crystal, space group, system, theory, remark, result
FeNi3Al4 intermetallic, P4/mmm, "+2.4% biaxial strain in the (100) plane, other dimensions held", DFT-HSE06, -, density of states within about 0.2 eV of the Fermi energy 0.263 states/eV per atom; elastic strain energy 16.15 meV/atom; direction-averaged in-plane stress σip (positive for tension) 8.642 GPa
Al5P3BiSb, R3m, +5.4% shear strain between [1-100] and [0001], AM05, -, density of states within about 0.2 eV of the Fermi energy 0.078 states/eV per atom
AuAs (gold arsenide), P4/nmm, on the lattice of InAs, rev-vdW-DF2, -, density of states within about 0.2 eV of the Fermi energy 0.754 states/eV per atom; mean Fermi velocity ⟨vF⟩ 4.742 10⁵ m/s
TiPtRhZn, I-4m2, on the lattice of TiPtNiZn, DFT-r2SCAN, -, density of states within about 0.2 eV of the Fermi energy 0.385 states/eV per atom; mean Fermi velocity ⟨vF⟩ 6.052 10⁵ m/s; Drude plasma energy ħω_p averaged over directions 5.481 eV; Drude plasma frequency for light polarized along c 7.573 eV; ρ × λ (directional average) 10.80 10⁻¹⁶ Ω m²; ρλ figure of merit for basal-plane transport 21.03 10⁻¹⁶ Ω m²
NiCu5, P-6m2, -, PBEsol+SOC, -, density of states within about 0.2 eV of the Fermi energy 0.474 states/eV per atom
TaVGe (tantalum vanadium germanide), Fmmm, on the lattice of TaNbGe, DFT-HSE06, -, density of states within about 0.2 eV of the Fermi energy 0.425 states/eV per atom
MgY3N (magnesium yttrium nitride), Pm-3m, +3% biaxial strain in the (001) plane, DFT-PBEsol, "doubtful: the average over energy may be far from the value at the Fermi level itself, and can even change the other way", density of states within about 0.2 eV of the Fermi energy 0.964 states/eV per atom
InAlPSb, P21/m, -, OFR2, -, density of states within about 0.2 eV of the Fermi energy 0.303 states/eV per atom
CaPt2Zn3 intermetallic, P6/mmm, -, DFT (LDA), -, density of states within about 0.2 eV of the Fermi energy 0.322 states/eV per atom
In8SnPb intermetallic, C2/m, -1.6% biaxial strain in the (010) plane, vdW-DF, -, density of states within about 0.2 eV of the Fermi energy 0.432 states/eV per atom
TiV2C (titanium vanadium carbide), Cmcm, -, mBEEF, -, density of states within about 0.2 eV of the Fermi energy 0.687 states/eV per atom
LaCu4Ga, Cmmm, -, DFT-PBEsol, -, density of states within about 0.2 eV of the Fermi energy 0.496 states/eV per atom; Voigt–Reuss–Hill shear modulus 43.29 GPa; isotropic Young's modulus in the Voigt–Reuss–Hill (VRH) scheme 114.9 GPa; Drude plasma energy ħω_p averaged over directions 4.892 eV; ρ × λ (directional average) 11.51 10⁻¹⁶ Ω m²; isotropic Poisson ratio (VRH) 0.327
Pt8NiPd intermetallic, P4/m, +1.6% biaxial strain in the (001) plane, HSEsol, -, density of states within about 0.2 eV of the Fermi energy 0.585 states/eV per atom; spin polarization near EF -17.43 %; largest on-site spin moment 1.451 μB
V6Nb intermetallic, R-3, on the lattice of Ta6Nb, HSEsol, doubtful: this method may have relaxed the cell to another structure than the given one, density of states within about 0.2 eV of the Fermi energy 0.940 states/eV per atom
Rh3Al5 intermetallic, Cmm2, -, DFT-PBEsol, -, density of states within about 0.2 eV of the Fermi energy 0.421 states/eV per atom
Ca2ScO3 (calcium scandium oxide), Immm, -, DFT-HSE06, -, density of states within about 0.2 eV of the Fermi energy 0.230 states/eV per atom; Voigt–Reuss–Hill shear modulus 95.62 GPa; isotropic Young's modulus in the Voigt–Reuss–Hill (VRH) scheme 232.4 GPa; isotropic Poisson ratio (VRH) 0.215; vL (polycrystal) 8.326 km s⁻¹; isotropic aggregate VS 5.016 km s⁻¹